Relaxed structures from a DFT study of La at the coincidence interface of Mo(001) with TiN(001)

They can include metastable forms and reference structures, such as a clean host or a free molecule. Learned potentials proposed many of the starting structures, and made any amorphous part.

A periodic cell (LaMo73N36Ti36), relaxed in r2SCAN with the first 26 atoms held:
146
Lattice="6.3013 6.3013 0 -6.3013 6.3013 0 -0.3913 -0.3913 23.6406" pbc="T T T"
Ti 0.128 2.231 19.224
N -2.032 6.373 19.151
Ti 2.118 4.221 19.257
N -4.114 4.291 19.339
Ti 0.077 6.375 19.267
Ti -2.03 8.482 19.267
Ti 2.101 8.51 19.252
Ti 0.106 10.506 19.252
Ti -2.035 4.213 19.351
N 0.045 4.298 19.352
N 4.235 4.281 19.358
N 2.178 6.338 19.358
Ti -4.191 6.37 19.351
Ti 4.269 6.372 19.354
N 0.043 8.448 19.354
N -4.107 8.45 19.352
N 0.029 0.049 19.465
N -2.054 2.132 19.465
Mo -3.588 4.816 21.495
Mo -0.289 4.812 21.5
Mo 2.977 5.08 21.509
Mo -3.592 8.115 21.5
Mo -0.277 8.128 21.508
Mo -0.518 1.585 21.584
Mo 3.044 7.966 21.555
Mo -0.438 11.449 21.555
Mo -3.093 5.326 0.945
Mo 0.05 5.331 0.946
Mo 3.185 5.307 0.949
Mo -3.088 8.471 0.946
Mo 0.041 8.461 0.947
Mo 0.061 2.182 0.963
Mo 3.183 8.476 0.969
Mo 0.056 11.604 0.965
Mo -1.528 3.755 2.484
Mo 1.621 3.752 2.481
Mo -4.671 6.897 2.471
Mo -1.525 6.9 2.458
Mo 1.616 6.896 2.488
Mo 4.769 6.899 2.536
Mo -1.532 10.043 2.482
Mo 1.62 10.045 2.483
Mo 0.04 2.184 4.067
Mo -3.103 5.325 4.065
Mo 0.044 5.336 4.084
Mo 3.189 5.328 4.079
Mo -3.104 8.479 4.077
Mo 0.044 8.475 4.089
Mo 3.185 8.477 4.094
Mo 0.044 11.623 4.084
Mo -1.55 3.77 5.602
Mo 1.621 3.766 5.616
Mo -4.685 6.904 5.564
Mo -1.533 6.909 5.602
Mo 1.624 6.899 5.65
Mo 4.756 6.902 5.636
Mo -1.533 10.06 5.625
Mo 1.614 10.055 5.609
Mo 0.006 2.219 7.137
Mo -3.098 5.323 7.173
Mo 3.187 5.336 7.209
Mo 0.045 5.365 7.234
Mo -3.082 8.502 7.19
Mo 0.048 8.475 7.205
Mo 3.161 8.476 7.237
Mo 0.026 11.611 7.193
Mo -4.796 7.044 8.473
Mo 1.483 3.646 8.747
Mo -1.473 3.699 8.707
Mo -1.575 6.887 8.701
Mo -1.611 10.139 8.746
Mo 1.635 10.097 8.697
Mo 1.782 6.745 8.835
Mo 4.894 7.04 8.758
Mo 0.185 8.338 10.05
Mo -0.083 2.304 10.533
La -3.974 6.17 10.623
Mo -0.054 5.847 10.763
Mo 2.672 8.584 10.765
Mo -2.281 8.723 10.839
Mo -0.205 10.781 10.855
Mo 2.29 4.41 10.986
Mo 4.108 6.232 10.991
Mo -2.015 4.233 11.085
Ti 0.07 8.452 12.809
N 0.077 2.134 12.895
N 0.051 6.328 12.895
N -2.039 8.463 12.943
N 2.191 8.467 12.911
Ti 0.074 0.088 13.03
Ti -1.967 2.131 13.014
Ti 2.125 2.141 13.033
Ti 0.087 4.183 13.015
N 2.155 4.264 13.043
Ti -2.017 6.393 13.048
Ti 2.114 6.408 13.01
N 4.255 6.365 13.047
Ti -2.023 10.54 13.018
N 0.053 10.558 12.962
Ti -4.174 4.234 13.061
N -2.024 4.242 13.096
N -4.143 6.358 13.054
N 0.067 8.454 15.034
N -2.041 2.152 15.115
Ti 0.067 2.15 15.121
Ti -2.035 4.247 15.093
N -4.136 4.253 15.106
N 0.063 4.258 15.102
Ti 2.16 4.259 15.088
N -6.243 6.348 15.111
Ti -4.142 6.353 15.1
N -2.036 6.354 15.078
Ti 0.068 6.363 15.063
N 2.163 6.358 15.085
Ti 4.261 6.361 15.091
N -4.13 8.458 15.096
Ti -2.024 8.465 15.062
Ti 2.155 8.455 15.089
Ti 0.057 10.543 15.085
N -2.038 10.56 15.105
N 0.059 2.157 17.197
N -2.04 4.244 17.226
Ti -4.125 4.276 17.211
Ti 0.044 4.277 17.216
N 2.162 4.259 17.195
Ti 4.262 4.292 17.238
N -4.154 6.359 17.237
Ti -2.047 6.352 17.202
N 0.069 6.361 17.192
Ti 2.189 6.36 17.218
N 4.265 6.364 17.237
Ti -4.121 8.439 17.206
Ti 0.05 8.447 17.206
N -2.037 8.469 17.193
N 2.162 8.458 17.193
N 0.06 10.558 17.195
Ti 0.04 0.053 17.258
Ti -2.043 2.135 17.268
Mo -1.917 6.498 22.919
Mo -1.913 3.374 23.005
Mo 1.239 3.351 22.971
Mo -5.04 6.503 23.003
Mo 1.217 6.503 22.967
Mo -1.91 9.632 22.967
Mo 1.227 9.641 22.974
Mo 4.378 6.491 23.158

A slab (LaMo73N36Ti36), relaxed in r2SCAN with the first 26 atoms held:
146
Lattice="6.3013 6.3013 0 -6.3013 6.3013 0 0 0 35.49" pbc="T T F"
Ti 0.128 2.231 12.841
N -2.032 6.373 12.768
Ti 2.118 4.221 12.874
Ti 0.077 6.375 12.884
Ti -2.03 8.482 12.884
Ti 2.101 8.51 12.869
Ti 0.106 10.506 12.869
Ti -2.035 4.213 12.968
N -4.114 4.291 12.956
N 0.045 4.298 12.969
N 4.235 4.281 12.975
N 2.178 6.338 12.975
Ti -4.191 6.37 12.968
Ti 4.269 6.372 12.971
N 0.043 8.448 12.971
N -4.107 8.45 12.969
N 0.029 0.049 13.082
N -2.054 2.132 13.082
Mo -3.588 4.816 15.112
Mo -0.289 4.812 15.117
Mo 2.977 5.08 15.126
Mo -3.592 8.115 15.117
Mo -0.277 8.128 15.126
Mo -0.518 1.585 15.201
Mo 3.044 7.966 15.172
Mo -0.438 11.449 15.172
N 0.052 2.156 6.526
N -2.043 4.259 6.495
N 2.16 4.264 6.509
N -4.146 6.362 6.495
N 0.057 6.362 6.499
N 4.258 6.361 6.512
N -2.044 8.463 6.498
N 2.162 8.458 6.517
N 0.053 10.567 6.518
Ti 0.056 0.059 6.684
Ti -2.044 2.161 6.684
Ti 2.158 2.158 6.675
Ti -4.143 4.262 6.677
Ti 0.055 4.262 6.675
Ti 4.256 4.261 6.679
Ti -2.044 6.361 6.652
Ti 2.158 6.36 6.679
Ti 0.056 8.46 6.673
N -2.045 6.361 8.646
N 0.056 0.06 8.691
N -2.043 2.16 8.691
Ti 0.06 2.164 8.718
N 2.158 2.157 8.674
N -4.142 4.264 8.68
Ti -2.045 4.257 8.668
N 0.053 4.262 8.674
Ti 2.15 4.254 8.69
N 4.259 4.261 8.679
Ti -4.149 6.361 8.668
Ti 0.061 6.362 8.677
N 2.158 6.363 8.679
Ti 4.259 6.363 8.691
Ti -2.043 8.465 8.676
N 0.055 8.46 8.669
Ti 2.152 8.468 8.702
Ti 0.063 10.557 8.702
Ti 0.04 0.058 10.832
Ti -2.046 2.143 10.834
N 0.057 2.162 10.809
N -2.043 4.249 10.832
Ti -4.121 4.285 10.79
Ti 0.038 4.279 10.781
N 2.155 4.259 10.807
Ti 4.254 4.294 10.809
Ti -2.057 6.348 10.798
N -4.156 6.362 10.831
N 0.064 6.363 10.811
Ti 2.19 6.358 10.807
Ti -4.126 8.443 10.781
N -2.042 8.47 10.811
Ti 0.047 8.452 10.769
N 2.158 8.463 10.813
N 0.058 10.563 10.813
N 4.263 6.367 10.853
Mo 1.24 3.346 16.612
Mo -1.911 3.365 16.648
Mo -1.916 6.49 16.563
Mo 1.221 6.497 16.609
Mo -1.909 9.628 16.608
Mo 1.231 9.635 16.621
Mo -5.043 6.495 16.651
Mo 4.38 6.486 16.802
Mo -3.485 4.924 18.234
Mo -0.342 4.928 18.233
Mo 2.797 4.905 18.232
Mo -3.479 8.067 18.23
Mo -0.348 8.06 18.227
Mo -0.329 1.777 18.257
Mo 2.792 8.076 18.257
Mo -0.331 11.2 18.253
Mo -1.919 3.35 19.797
Mo 1.234 3.342 19.791
Mo -5.06 6.491 19.799
Mo -1.917 6.493 19.766
Mo 1.227 6.49 19.79
Mo 4.383 6.491 19.848
Mo -1.92 9.635 19.786
Mo 1.232 9.642 19.801
Mo -0.344 1.767 21.389
Mo -3.492 4.915 21.379
Mo -0.344 4.918 21.392
Mo 2.807 4.915 21.382
Mo -3.489 8.066 21.379
Mo -0.344 8.066 21.374
Mo 2.806 8.067 21.409
Mo -0.343 11.216 21.4
Mo -1.926 3.334 22.944
Mo 1.231 3.344 22.942
Mo -5.073 6.487 22.944
Mo -1.916 6.489 22.944
Mo -1.915 9.644 22.947
Mo 1.237 6.498 22.964
Mo 4.376 6.497 22.961
Mo 1.236 9.634 22.966
Mo -0.369 1.766 24.518
Mo -3.492 4.901 24.523
Mo -0.351 4.925 24.539
Mo 2.808 4.928 24.52
Mo -3.466 8.065 24.52
Mo -0.337 8.065 24.502
Mo -0.35 11.207 24.54
Mo 2.794 8.066 24.603
Mo 1.244 3.342 26.06
Mo -1.919 3.357 26.113
Mo -5.057 6.489 26.06
Mo -1.909 6.508 26.133
Mo 1.204 6.482 26.144
Mo 4.383 6.474 26.117
Mo -1.908 9.622 26.131
Mo 1.202 9.651 26.146
Mo -0.406 8.063 27.494
Mo -0.244 1.767 27.611
Mo -0.292 4.804 27.611
Mo 2.769 4.807 27.567
Mo -3.529 5.015 27.568
Mo -0.292 11.336 27.611
Mo -3.584 8.064 27.659
La 2.88 8.063 28.51
Mo 1.22 3.358 28.987
Mo -5.076 6.471 28.986

A slab (LaMo73N36Ti36), relaxed in r2SCAN with the first 26 atoms held:
146
Lattice="6.3013 6.3013 0 -6.3013 6.3013 0 0 0 35.49" pbc="T T F"
Ti 0.128 2.231 12.841
N -2.032 6.373 12.768
Ti 2.118 4.221 12.874
Ti 0.077 6.375 12.884
Ti -2.03 8.482 12.884
Ti 2.101 8.51 12.869
Ti 0.106 10.506 12.869
Ti -2.035 4.213 12.968
N -4.114 4.291 12.956
N 0.045 4.298 12.969
N 4.235 4.281 12.975
N 2.178 6.338 12.975
Ti -4.191 6.37 12.968
Ti 4.269 6.372 12.971
N 0.043 8.448 12.971
N -4.107 8.45 12.969
N 0.029 0.049 13.082
N -2.054 2.132 13.082
Mo -3.588 4.816 15.112
Mo -0.289 4.812 15.117
Mo 2.977 5.08 15.126
Mo -3.592 8.115 15.117
Mo -0.277 8.128 15.126
Mo -0.518 1.585 15.201
Mo 3.044 7.966 15.172
Mo -0.438 11.449 15.172
N 0.052 2.156 6.526
N -2.043 4.259 6.495
N 2.16 4.264 6.509
N -4.146 6.362 6.495
N 0.057 6.362 6.499
N 4.257 6.362 6.512
N -2.044 8.463 6.498
N 2.162 8.459 6.517
N 0.053 10.567 6.518
Ti 0.056 0.06 6.684
Ti -2.045 2.161 6.684
Ti 2.158 2.159 6.675
Ti -4.143 4.263 6.677
Ti 0.055 4.263 6.675
Ti 4.256 4.261 6.678
Ti -2.045 6.361 6.652
Ti 2.158 6.36 6.679
Ti 0.056 8.46 6.673
N -2.045 6.361 8.646
N 0.056 0.061 8.691
N -2.043 2.16 8.691
Ti 0.06 2.165 8.718
N 2.158 2.157 8.674
N -4.142 4.264 8.68
Ti -2.045 4.257 8.668
N 0.053 4.263 8.674
Ti 2.15 4.254 8.69
N 4.259 4.261 8.678
Ti -4.149 6.361 8.668
Ti 0.061 6.362 8.676
N 2.157 6.363 8.679
Ti 4.259 6.363 8.691
Ti -2.043 8.466 8.676
N 0.055 8.46 8.669
Ti 2.151 8.468 8.702
Ti 0.062 10.557 8.701
Ti 0.04 0.058 10.831
Ti -2.046 2.144 10.833
N 0.057 2.162 10.809
N -2.043 4.249 10.831
Ti -4.121 4.285 10.79
Ti 0.038 4.279 10.782
N 2.155 4.259 10.808
Ti 4.254 4.294 10.809
Ti -2.057 6.348 10.799
N -4.156 6.362 10.831
N 0.064 6.363 10.81
Ti 2.19 6.358 10.807
Ti -4.126 8.443 10.781
N -2.042 8.471 10.81
Ti 0.047 8.452 10.769
N 2.158 8.464 10.813
N 0.058 10.563 10.813
N 4.263 6.367 10.853
Mo 1.239 3.347 16.611
Mo -5.041 6.496 16.65
Mo -1.915 6.49 16.563
Mo 1.223 6.499 16.611
Mo -1.909 9.628 16.607
Mo 1.23 9.638 16.622
Mo -1.911 3.365 16.652
Mo 4.382 6.487 16.803
Mo -3.482 4.922 18.234
Mo -0.341 4.929 18.228
Mo 2.799 4.905 18.23
Mo -3.478 8.065 18.235
Mo -0.346 8.06 18.226
Mo 2.793 8.078 18.25
Mo -0.328 1.778 18.258
Mo -0.329 11.202 18.256
Mo 1.236 3.341 19.791
Mo -1.916 3.351 19.806
Mo -5.06 6.489 19.8
Mo -1.917 6.493 19.767
Mo 1.227 6.489 19.793
Mo 4.386 6.491 19.849
Mo -1.918 9.636 19.782
Mo 1.235 9.641 19.802
Mo -0.34 1.765 21.39
Mo -3.494 4.917 21.384
Mo -0.345 4.917 21.375
Mo 2.808 4.913 21.375
Mo -3.492 8.063 21.395
Mo -0.346 8.067 21.369
Mo 2.81 8.067 21.392
Mo -0.338 11.215 21.41
Mo 1.231 3.341 22.938
Mo -1.923 6.485 22.945
Mo -1.915 9.641 22.935
Mo -1.926 3.333 22.963
Mo -5.072 6.488 22.957
Mo 1.234 6.497 22.959
Mo 4.389 6.483 22.961
Mo 1.223 9.648 22.972
Mo -0.358 1.757 24.528
Mo -3.501 4.894 24.542
Mo -0.359 4.928 24.511
Mo 2.814 4.924 24.5
Mo -3.483 8.055 24.541
Mo -0.335 8.075 24.491
Mo 2.797 8.067 24.533
Mo -0.339 11.2 24.595
Mo 1.224 3.348 26.052
Mo -5.076 6.47 26.131
Mo -1.919 6.489 26.12
Mo 1.213 6.506 26.122
Mo 4.367 6.519 26.114
Mo -1.906 9.631 26.084
Mo -1.935 3.334 26.151
Mo 1.246 9.611 26.173
Mo 2.666 4.912 27.542
Mo -0.4 8.01 27.472
Mo 2.989 7.994 27.542
Mo -0.218 1.809 27.644
Mo -0.321 4.832 27.586
Mo -3.561 5.073 27.611
Mo -3.483 8.16 27.669
La -0.534 11.139 28.594
Mo 1.214 3.468 28.988
Mo -4.733 6.777 29.087

A slab (LaMo73N36Ti36), relaxed in r2SCAN with the first 26 atoms held:
146
Lattice="6.3013 6.3013 0 -6.3013 6.3013 0 0 0 35.49" pbc="T T F"
Ti 0.128 2.231 12.841
N -2.032 6.373 12.768
Ti 2.118 4.221 12.874
Ti 0.077 6.375 12.884
Ti -2.03 8.482 12.884
Ti 2.101 8.51 12.869
Ti 0.106 10.506 12.869
Ti -2.035 4.213 12.968
N -4.114 4.291 12.956
N 0.045 4.298 12.969
N 4.235 4.281 12.975
N 2.178 6.338 12.975
Ti -4.191 6.37 12.968
Ti 4.269 6.372 12.971
N 0.043 8.448 12.971
N -4.107 8.45 12.969
N 0.029 0.049 13.082
N -2.054 2.132 13.082
Mo -3.588 4.816 15.112
Mo -0.289 4.812 15.117
Mo 2.977 5.08 15.126
Mo -3.592 8.115 15.117
Mo -0.277 8.128 15.126
Mo -0.518 1.585 15.201
Mo 3.044 7.966 15.172
Mo -0.438 11.449 15.172
N 0.052 2.156 6.526
N -2.043 4.259 6.495
N 2.16 4.264 6.509
N -4.146 6.362 6.495
N 0.057 6.362 6.499
N 4.257 6.362 6.512
N -2.044 8.463 6.498
N 2.162 8.458 6.517
N 0.053 10.567 6.517
Ti 0.056 0.059 6.684
Ti -2.045 2.161 6.684
Ti 2.157 2.158 6.675
Ti -4.143 4.262 6.677
Ti 0.055 4.262 6.675
Ti 4.256 4.261 6.679
Ti -2.045 6.361 6.652
Ti 2.158 6.36 6.679
Ti 0.056 8.46 6.673
N -2.045 6.361 8.646
N 0.056 0.06 8.691
N -2.043 2.16 8.691
Ti 0.06 2.164 8.718
N 2.158 2.157 8.674
N -4.142 4.264 8.68
Ti -2.045 4.257 8.668
N 0.053 4.262 8.674
Ti 2.15 4.254 8.69
N 4.259 4.261 8.678
Ti -4.149 6.361 8.668
Ti 0.061 6.362 8.677
N 2.157 6.363 8.679
Ti 4.259 6.363 8.692
Ti -2.043 8.465 8.676
N 0.055 8.46 8.669
Ti 2.152 8.468 8.702
Ti 0.062 10.557 8.701
Ti 0.039 0.058 10.831
Ti -2.046 2.143 10.833
N 0.057 2.161 10.809
N -2.043 4.249 10.832
Ti -4.121 4.285 10.791
Ti 0.038 4.279 10.782
N 2.155 4.259 10.808
Ti 4.254 4.294 10.809
Ti -2.058 6.348 10.799
N -4.156 6.362 10.831
N 0.064 6.363 10.81
Ti 2.19 6.358 10.807
Ti -4.126 8.443 10.782
N -2.042 8.47 10.81
Ti 0.046 8.452 10.77
N 2.158 8.463 10.813
N 0.058 10.563 10.813
N 4.263 6.367 10.853
Mo 1.242 3.346 16.615
Mo -1.914 6.49 16.564
Mo 1.224 6.498 16.614
Mo -1.907 9.628 16.614
Mo 1.232 9.636 16.626
Mo -1.909 3.365 16.655
Mo -5.04 6.496 16.655
Mo 4.383 6.486 16.807
Mo -3.481 4.922 18.233
Mo -0.339 4.929 18.231
Mo 2.801 4.905 18.234
Mo -3.477 8.067 18.23
Mo -0.345 8.059 18.228
Mo 2.794 8.076 18.248
Mo -0.328 11.199 18.248
Mo -0.326 1.777 18.257
Mo -1.914 3.349 19.81
Mo 1.238 3.342 19.794
Mo -5.056 6.49 19.81
Mo -1.912 6.492 19.769
Mo 1.23 6.489 19.796
Mo -1.917 9.633 19.796
Mo 1.236 9.64 19.807
Mo 4.388 6.489 19.854
Mo -0.337 1.765 21.391
Mo -3.489 4.915 21.378
Mo -0.34 4.918 21.381
Mo 2.811 4.914 21.384
Mo -3.489 8.064 21.381
Mo -0.343 8.064 21.376
Mo 2.813 8.066 21.385
Mo -0.336 11.215 21.384
Mo 1.236 3.339 22.942
Mo -1.915 6.489 22.949
Mo -1.916 3.338 22.969
Mo -5.067 6.485 22.967
Mo 1.237 6.494 22.97
Mo 4.387 6.489 22.975
Mo -1.914 9.641 22.964
Mo 1.235 9.64 22.977
Mo -0.344 1.755 24.529
Mo -3.493 4.903 24.515
Mo -0.349 4.929 24.529
Mo 2.817 4.925 24.526
Mo -3.483 8.053 24.529
Mo -0.336 8.067 24.522
Mo 2.804 8.068 24.523
Mo -0.337 11.204 24.514
Mo -1.921 3.333 26.144
Mo 1.236 3.35 26.062
Mo -1.895 6.489 26.13
Mo 4.363 6.489 26.136
Mo -1.909 9.633 26.141
Mo -5.065 6.476 26.15
Mo 1.234 6.506 26.163
Mo 1.236 9.622 26.163
Mo -3.478 4.913 27.533
Mo -0.478 8.024 27.545
Mo 2.943 8.03 27.543
Mo -0.352 11.214 27.53
Mo -0.311 1.828 27.626
Mo -0.296 4.89 27.59
Mo 2.756 4.875 27.589
Mo -3.51 8.122 27.628
Mo 1.236 3.31 28.959
La -5.069 6.329 29.57

A slab (LaMo73N36Ti36), relaxed in r2SCAN with the first 26 atoms held:
146
Lattice="6.3013 6.3013 0 -6.3013 6.3013 0 0 0 35.49" pbc="T T F"
Ti 0.128 2.231 12.841
N -2.032 6.373 12.768
Ti 2.118 4.221 12.874
Ti 0.077 6.375 12.884
Ti -2.03 8.482 12.884
Ti 2.101 8.51 12.869
Ti 0.106 10.506 12.869
Ti -2.035 4.213 12.968
N -4.114 4.291 12.956
N 0.045 4.298 12.969
N 4.235 4.281 12.975
N 2.178 6.338 12.975
Ti -4.191 6.37 12.968
Ti 4.269 6.372 12.971
N 0.043 8.448 12.971
N -4.107 8.45 12.969
N 0.029 0.049 13.082
N -2.054 2.132 13.082
Mo -3.588 4.816 15.112
Mo -0.289 4.812 15.117
Mo 2.977 5.08 15.126
Mo -3.592 8.115 15.117
Mo -0.277 8.128 15.126
Mo -0.518 1.585 15.201
Mo 3.044 7.966 15.172
Mo -0.438 11.449 15.172
N 0.052 2.156 6.527
N -2.043 4.259 6.495
N 2.16 4.264 6.509
N -4.146 6.362 6.495
N 0.057 6.361 6.499
N 4.257 6.361 6.512
N -2.044 8.463 6.498
N 2.162 8.458 6.517
N 0.053 10.567 6.517
Ti 0.056 0.059 6.684
Ti -2.045 2.161 6.684
Ti 2.158 2.158 6.675
Ti -4.143 4.262 6.677
Ti 0.055 4.262 6.675
Ti 4.256 4.261 6.679
Ti -2.045 6.361 6.652
Ti 2.158 6.36 6.679
Ti 0.056 8.46 6.673
N -2.045 6.36 8.646
N 0.056 0.06 8.691
N -2.043 2.16 8.691
Ti 0.06 2.164 8.718
N 2.158 2.157 8.674
N -4.142 4.264 8.68
Ti -2.045 4.257 8.668
N 0.053 4.262 8.674
Ti 2.15 4.254 8.69
N 4.258 4.261 8.678
Ti -4.149 6.361 8.668
Ti 0.061 6.362 8.677
N 2.157 6.362 8.679
Ti 4.259 6.363 8.691
Ti -2.043 8.465 8.676
N 0.055 8.46 8.669
Ti 2.152 8.468 8.702
Ti 0.062 10.557 8.701
Ti 0.039 0.058 10.831
Ti -2.046 2.143 10.834
N 0.057 2.162 10.809
N -2.043 4.249 10.832
Ti -4.121 4.285 10.791
Ti 0.038 4.279 10.782
N 2.155 4.259 10.808
Ti 4.254 4.294 10.809
Ti -2.057 6.348 10.799
N -4.156 6.362 10.831
N 0.064 6.363 10.81
Ti 2.19 6.358 10.807
Ti -4.126 8.443 10.782
N -2.042 8.47 10.811
Ti 0.047 8.452 10.769
N 2.158 8.463 10.813
N 0.058 10.563 10.813
N 4.263 6.367 10.853
Mo 1.243 3.346 16.61
Mo -1.908 3.365 16.648
Mo -5.038 6.495 16.649
Mo -1.912 6.491 16.562
Mo 1.225 6.497 16.61
Mo -1.906 9.627 16.608
Mo 1.233 9.637 16.621
Mo 4.384 6.486 16.802
Mo -3.48 4.923 18.236
Mo -0.338 4.929 18.229
Mo 2.801 4.904 18.235
Mo -3.474 8.066 18.231
Mo -0.342 8.06 18.226
Mo 2.796 8.077 18.245
Mo -0.327 11.2 18.249
Mo -0.324 1.777 18.264
Mo -1.911 3.35 19.8
Mo 1.24 3.342 19.788
Mo -5.055 6.491 19.797
Mo -1.912 6.493 19.768
Mo 1.232 6.488 19.792
Mo 4.389 6.489 19.848
Mo -1.914 9.634 19.788
Mo 1.238 9.643 19.801
Mo -0.337 1.766 21.413
Mo -3.487 4.917 21.388
Mo -0.336 4.914 21.378
Mo 2.812 4.912 21.391
Mo -3.491 8.065 21.382
Mo -0.343 8.064 21.371
Mo 2.813 8.067 21.376
Mo -0.334 11.218 21.386
Mo -1.912 3.338 22.948
Mo 1.233 3.339 22.944
Mo -5.07 6.492 22.946
Mo -1.913 6.491 22.944
Mo -1.914 9.641 22.948
Mo 1.24 6.488 22.963
Mo 4.39 6.491 22.961
Mo 1.238 9.643 22.967
Mo -3.485 4.908 24.538
Mo -0.341 4.916 24.524
Mo 2.814 4.92 24.537
Mo -3.485 8.064 24.535
Mo -0.328 8.064 24.497
Mo 2.828 8.066 24.485
Mo -0.341 11.216 24.525
Mo -0.356 1.765 24.582
Mo 1.216 3.335 26.118
Mo -1.92 3.358 26.109
Mo -5.087 6.495 26.118
Mo -1.893 6.509 26.104
Mo 1.236 6.501 26.131
Mo 4.38 6.472 26.111
Mo -1.891 9.62 26.101
Mo 1.237 9.629 26.134
Mo 2.769 8.068 27.447
Mo -0.569 8.061 27.533
Mo -3.429 4.947 27.626
Mo -0.139 4.907 27.593
Mo 2.869 4.875 27.624
Mo -0.138 11.228 27.595
Mo -3.586 8.063 27.681
La -0.689 1.767 28.62
Mo 1.584 3.621 29.064
Mo -4.712 6.207 29.064

A slab (LaMo74N36Ti36), relaxed in r2SCAN with the first 26 atoms held:
147
Lattice="6.3013 6.3013 0 -6.3013 6.3013 0 0 0 35.49" pbc="T T F"
Ti 0.128 2.231 12.841
N -2.032 6.373 12.768
Ti 2.118 4.221 12.874
Ti 0.077 6.375 12.884
Ti -2.03 8.482 12.884
Ti 2.101 8.51 12.869
Ti 0.106 10.506 12.869
Ti -2.035 4.213 12.968
N -4.114 4.291 12.956
N 0.045 4.298 12.969
N 4.235 4.281 12.975
N 2.178 6.338 12.975
Ti -4.191 6.37 12.968
Ti 4.269 6.372 12.971
N 0.043 8.448 12.971
N -4.107 8.45 12.969
N 0.029 0.049 13.082
N -2.054 2.132 13.082
Mo -3.588 4.816 15.112
Mo -0.289 4.812 15.117
Mo 2.977 5.08 15.126
Mo -3.592 8.115 15.117
Mo -0.277 8.128 15.126
Mo -0.518 1.585 15.201
Mo 3.044 7.966 15.172
Mo -0.438 11.449 15.172
La -3.085 3.214 4.326
N -2.07 4.232 6.378
N 2.187 8.486 6.395
N 0.081 2.147 6.546
N 2.155 4.268 6.507
N 4.267 6.335 6.534
N -4.157 6.39 6.515
N 0.057 6.362 6.473
N -2.04 8.459 6.498
N 0.024 10.579 6.541
Ti -2.04 6.386 6.631
Ti 0.04 8.457 6.649
Ti 0.056 0.06 6.697
Ti -1.957 2.067 6.674
Ti 2.155 2.157 6.688
Ti 0.076 4.269 6.652
Ti 4.258 4.263 6.693
Ti -4.236 4.35 6.669
Ti 2.151 6.342 6.655
Ti -2.066 4.239 8.596
N -2.044 6.358 8.629
Ti 2.178 8.487 8.622
N 0.056 0.061 8.707
N -2.04 2.159 8.716
Ti 0.054 2.17 8.734
N 2.158 2.16 8.686
N -4.145 4.266 8.704
N 0.048 4.263 8.655
Ti 2.15 4.256 8.696
N 4.257 4.261 8.692
Ti -4.142 6.362 8.689
Ti 0.058 6.363 8.663
N 2.156 6.366 8.661
Ti 4.253 6.363 8.713
Ti -2.042 8.467 8.683
N 0.061 8.461 8.651
Ti 0.061 10.552 8.72
Ti 0.04 0.06 10.836
Ti -2.054 2.152 10.849
N 0.057 2.164 10.814
N -2.042 4.249 10.815
Ti -4.113 4.275 10.806
Ti 0.032 4.283 10.779
N 2.152 4.263 10.807
Ti 4.25 4.292 10.809
Ti -2.052 6.344 10.798
N -4.155 6.36 10.835
N 0.065 6.363 10.804
Ti 2.185 6.366 10.81
Ti -4.122 8.446 10.784
Ti 0.054 8.446 10.768
N -2.039 8.468 10.809
N 2.156 8.464 10.794
N 0.058 10.563 10.818
N 4.261 6.37 10.857
Mo 1.242 3.347 16.616
Mo -1.913 6.491 16.565
Mo 1.225 6.498 16.614
Mo -1.906 9.628 16.611
Mo 1.231 9.636 16.627
Mo -1.909 3.365 16.653
Mo -5.04 6.495 16.652
Mo 4.385 6.486 16.807
Mo -3.481 4.924 18.234
Mo -0.338 4.93 18.23
Mo 2.801 4.906 18.233
Mo -3.475 8.067 18.232
Mo -0.343 8.06 18.228
Mo 2.796 8.078 18.247
Mo -0.325 1.778 18.258
Mo -0.327 11.201 18.25
Mo 1.24 3.343 19.794
Mo -1.911 3.351 19.804
Mo -5.054 6.492 19.801
Mo -1.912 6.494 19.77
Mo 1.231 6.49 19.797
Mo -1.915 9.636 19.789
Mo 1.238 9.643 19.807
Mo 4.39 6.492 19.855
Mo -0.336 1.768 21.393
Mo -3.486 4.918 21.382
Mo -0.337 4.919 21.38
Mo 2.812 4.915 21.385
Mo -3.486 8.068 21.384
Mo -0.341 8.067 21.376
Mo 2.814 8.069 21.384
Mo -0.335 11.217 21.39
Mo 1.238 3.344 22.944
Mo -5.064 6.491 22.945
Mo -1.913 3.341 22.96
Mo -1.911 6.492 22.951
Mo 1.239 6.496 22.977
Mo 4.389 6.492 22.976
Mo -1.912 9.644 22.955
Mo 1.238 9.64 22.98
Mo -0.358 1.768 24.529
Mo -3.484 4.902 24.529
Mo -0.341 4.935 24.527
Mo 2.814 4.931 24.526
Mo -3.464 8.066 24.529
Mo -0.328 8.067 24.511
Mo 2.802 8.068 24.512
Mo -0.339 11.202 24.528
Mo -1.934 3.333 26.143
Mo 1.239 3.353 26.066
Mo -5.063 6.481 26.066
Mo -1.892 6.502 26.14
Mo 4.366 6.502 26.144
Mo -1.89 9.633 26.138
Mo 1.237 6.51 26.177
Mo 1.239 9.626 26.179
Mo -0.466 8.067 27.526
Mo 2.93 8.068 27.524
Mo -0.247 1.77 27.65
Mo -0.27 4.828 27.593
Mo 2.743 4.815 27.595
Mo -3.554 5.012 27.595
Mo -3.573 8.067 27.648
Mo -0.268 11.316 27.596
Mo 1.236 3.358 28.993
Mo -5.062 6.479 28.991
